hydrogen interstitial (H_i) in a-In-W-Zn-O with In:W:Zn = 3:1:2 | r²SCAN (remark: a learned potential made the glass; not checked against measurements; the RPA puts such levels lower in energy; single trapped electrons weren't searched, and may be lower in hybrids) | transition energy E(+1/-1), standard deviation over sites 0.24 eV | standard deviation of the (+1/-1) charge transition level over sites, after any downhill hop in each charge state 0.24 eV | site-to-site spread (1σ) in the (+1/-1) defect level with only the hydride included in charge state -1 0.22 eV